[DFT-r2SCAN] FeSi-type AlPd, (110) surface: work function = 4.61 eV